{"compound": "(10-14) MgCl2 surface", "system": "top Mg atom (originally bonded to 5 Cl) carrying 2 CH3COO (the surface has 2 Cl fewer), cell area 1.56 nm²", "method": "r2SCAN+rVV10", "Bader charge of the Mg atom [e]": 1.75, "total Bader charge of the ligands [e]": -1.81, "outward displacement of the Mg atom [Å]": 0.30, "length of the Mg atom's shortest bond to the surface [Å]": 2.39, "number of the Mg atom's remaining bonds to the surface": 3}